Simulation summary

Compound & Space group & Case & Method & Remark & Result \\
\hline
Co5Ni4(301) & I4/mmm, no. 139 & terminated by Co5Ni4 over Co5Ni4 & r2SCAN & - & local magnetic moment of the topmost Ni atoms 0.81 Bohr magnetons; local magnetic moment of the topmost Co atoms 2.03 Bohr magnetons \\
SrAg2MnV2O8(001) & C2/c, no. 15 & terminated by a half layer of SrO2 over V, O, AgO, O, Mn, O, AgO, O, V, SrO2 and V & r²SCAN+U & - & local magnetic moment of the topmost Mn atoms 4.17 Bohr magnetons \\
TiVO3(0001) & R-3, no. 148 & terminated by V over 3 O & r²SCAN+U & - & local magnetic moment of the topmost V atoms 1.95 Bohr magnetons \\
AlWO4 & Cmmm & (100) surface, ending in O over AlWO2 & r²SCAN+U & - & local magnetic moment of the topmost W atoms 0.26 Bohr magnetons \\
Cs2K4Fe2O5(11-1) & C2/m, no. 12 & terminated by Cs over K & r²SCAN+U & - & local magnetic moment of the topmost Fe atoms 3.22 Bohr magnetons \\
Ba2Cu2CoO2S2(101) & I4/mmm, no. 139 & terminated by a half layer of O over Ba & r2SCAN & - & local magnetic moment of the topmost Co atoms 2.22 Bohr magnetons \\
kagome-staircase Ni3V2O8(010) & - & terminated by a half layer of NiO2 over NiVO2 & r²SCAN+U & - & local magnetic moment of the topmost Ni atoms 1.55 Bohr magnetons \\
ZrCr5P3 & P21/m & (10-1) surface, ending in Zr over 2 Cr & r2SCAN & - & local magnetic moment of the topmost Cr atoms 3.17 Bohr magnetons \\
GdRhSi(100) & Pnma, no. 62 & terminated by a half layer of Gd over a half layer of Gd and Rh & r2SCAN & - & local magnetic moment of the topmost Gd atoms 7.12 Bohr magnetons \\
Er2Fe2Si2C(20-1) & C2/m, no. 12 & terminated by ErSi over Fe & r2SCAN & 4f moments left out & local magnetic moment of the topmost Fe atoms 1.37 Bohr magnetons \\
YCo2Ge2 & I4/mmm & (001) surface, ending in half a plane of Y over Ge & r2SCAN & - & local magnetic moment of the topmost Co atoms 1.04 Bohr magnetons \\
HfFe2Si2 & Pbcm & (010) surface, ending in Fe over Si & r2SCAN & - & local magnetic moment of the topmost Fe atoms 2.35 Bohr magnetons \\
Ruddlesden-Popper Sr2FeO4(001) & - & terminated by O over Sr & r2SCAN & - & local magnetic moment of the topmost Fe atoms 3.07 Bohr magnetons \\
Na3CoO3(001) & P-1, no. 2 & terminated by Na over O & r²SCAN+U & - & local magnetic moment of the topmost Co atoms 2.71 Bohr magnetons \\
V4MoSb4(110) & I4/m, no. 87 & terminated by Sb over V & r2SCAN & - & local magnetic moment of the topmost V atoms 1.45 Bohr magnetons; local magnetic moment of the topmost Mo atoms 0.62 Bohr magnetons \\
MnB4O7 & Cmcm & (010) surface, ending in O over 2 B, Mn, 4 O and 2 O & r²SCAN+U & - & local magnetic moment of the topmost Mn atoms 4.27 Bohr magnetons \\
U2Co2Al(201) & P4/mbm, no. 127 & terminated by Co over U & r2SCAN & - & local magnetic moment of the topmost Co atoms 0.57 Bohr magnetons; local magnetic moment of the topmost U atoms 2.17 Bohr magnetons \\
Rb3Nb2Br9(0001) & P6_3/mmc, no. 194 & terminated by Rb over 3 Br & r²SCAN+rVV10 & - & local magnetic moment of the topmost Nb atoms 0.59 Bohr magnetons \\
TiFe2Pt(111) & P4/mmm, no. 123 & terminated by TiFe2Pt over TiFe2Pt & r2SCAN & - & local magnetic moment of the topmost Ti atoms 1.09 Bohr magnetons; local magnetic moment of the topmost Fe atoms 2.97 Bohr magnetons \\
Eu3Ag2(310) & P4/mbm, no. 127 & terminated by Ag over 2 Eu & r2SCAN & - & local magnetic moment of the topmost Eu atoms 6.99 Bohr magnetons \\
GdCuO2(10-10) & P6_3/mmc, no. 194 & terminated by CuO2 over 2 Gd & r2SCAN & - & local magnetic moment of the topmost Gd atoms 6.81 Bohr magnetons \\
GdTl3(111) & Pm-3m, no. 221 & terminated by GdTl3 over GdTl3 & r2SCAN & - & local magnetic moment of the topmost Gd atoms 7.27 Bohr magnetons \\
MnPSe3(01-12) & R-3, no. 148 & terminated by a half layer of Se over Mn, 2 Se and P & r²SCAN+rVV10 & - & local magnetic moment of the topmost Mn atoms 4.28 Bohr magnetons \\
MnCuAs & Pnma & (210) surface, ending in As over Mn & r2SCAN & - & local magnetic moment of the topmost Mn atoms 4.12 Bohr magnetons \\